Simulation summary

MS-PBEl gives tetragonal CaTiMnP2 (I-4m2) (remark: doubtful: it includes the strain energy of another functional's geometry) an enthalpy of formation of -0.85 eV atom⁻¹.
PET-OMAD-S (machine-learned potential) predicts that hexagonal Mg4IrPtAl2 (P-6m2) (remark: without LO-TO splitting) has a highest phonon wavenumber at q = 0 (without LO–TO splitting) of 345 cm-1.
SevenNet-l3i5 (machine-learned potential) gives orthorhombic BaLa2Hg4 (Immm) a min. optical phonon freq. at Γ (imag. as negative) of 21.64 cm-1.
PBEsol gives orthorhombic Ba2ZnSn (Imm2) an enthalpy of formation of -0.42 eV atom⁻¹.
r²SCAN predicts that NbMo2Ni (R-3m) has an enthalpy of formation of 0.33 eV atom⁻¹.
PBEsol gives trigonal Hg2Mg6S7Se (P3m1) an enthalpy of formation of -1.08 eV atom⁻¹.
PET-OMat-S (machine-learned potential) predicts that orthorhombic CoGeNi2Si4 (Pmm2) has an enthalpy of formation of -0.14 eV atom⁻¹.
PBEsol gives Mn3Pt2Fe3 (R-3m) (at 3 GPa) (remark: not the ground state) a net magnetization of 1.95 μB/atom.
r²SCAN gives rhombohedral Zr2Ti2CN3 (R3m) (uniaxial strain ∥ [0001]: -1.2%) a cell length a of 3.162 angstrom, a unit cell dimension c of 30.40 angstrom, a mass per unit volume of 6.287 g cm⁻³, a mean nearest-neighbour distance of 2.197 angstrom, a smallest first-neighbour distance of zirconium of 2.248 angstrom and a distance from zirconium to the furthest atom in its first coordination sphere of 2.289 angstrom.
LAK predicts that rhombohedral As2SSe2 (R-3m) (uniaxial strain ∥ [11-20]: -1.2%) has a calculated band-gap energy of 0.80 eV. In the lab, unstrained As2SSe2 (amorphous) shows an optical gap of 1.62 eV (298 K, photon energy where absorption coefficient is about 8 cm-1, optical transmission).
r²SCAN+D3(BJ) predicts that triclinic C16H14IN3Se2 (P1) has an enthalpy of formation of 0.03 eV atom⁻¹.
PBEsol gives orthorhombic TaAu3 (Pmmn) (constrained to the ZrAu3 lattice) a Debye temperature from elastic wave velocities of 221.4 K.
r²SCAN+D3(BJ) predicts that triclinic C10H4N2S2 (P-1) (under biaxial strain of -0.5% in the (010) plane) (remark: doubtful) has an effective mass of electrons of 2.03 m_0.
PBEsol gives orthorhombic Co2InAg3Au4 (Amm2) (remark: not the ground state) a mean atomic volume of 16.0 Å³/atom.
PET-OMat-S+D3(BJ) (machine-learned potential) predicts that tetragonal TiGeO4 (I4_1/amd) has an elastic modulus C44 of 76.29 GPa, an isotropic Poisson ratio (VRH) of 0.349, a speed of sound (longitudinal, polycrystalline) of 7.932 km/s, a transverse acoustic velocity v_T in polycrystalline form of 3.820 km/s and a Debye temperature from elastic wave velocities of 581.7 K.
PET-OMat-S (machine-learned potential) gives Mo2WCo3AlGe2 (Pm) a G_Hill of 80.40 GPa, an aggregate Young's modulus Y (VRH) of 212.6 GPa, an isotropic Poisson ratio (VRH) of 0.322, a speed of sound (longitudinal, polycrystalline) of 5.566 km/s, a transverse acoustic velocity v_T in polycrystalline form of 2.853 km/s and a Debye temperature from elastic wave velocities of 399.2 K.
HSE06 gives monoclinic ordered Sc2Te0.5Se2.5 (C2) (uniaxial strain ∥ [100]: +2.4%) (remark: doubtful) an effective mass of electrons of 1.09 m_0.
r²SCAN gives Ca2ScNbO6 (Fm-3m) an enthalpy of formation of -3.33 eV atom⁻¹.
HSE06 gives cubic La6C2InSb (Fm-3m) a mean atomic volume of 28.4 Å³/atom.
PET-MAD-S 1.6 (machine-learned potential) predicts that MgZn5S6 (C222) (on the lattice of MgCd5S6) has a bulk modulus B of 25 GPa.
rev-vdW-DF2 gives orthorhombic InAlS2Se (Cmc2_1) an enthalpy of formation of -0.85 eV atom⁻¹.
HSE12s gives hexagonal YTi3N4 (P6_3/mmc) a bulk modulus B of 277 GPa.
LDA predicts that hexagonal Sc3RuRh2Ga3 (P-62m) (remark: doubtful) has a density of electronic states g(E) within roughly 0.2 eV on either side of the Fermi level of 0.753 states/eV per atom.
r²SCAN gives monoclinic ordered Y2S0.5Te2.5 (C2/m) a bulk modulus B of 34 GPa.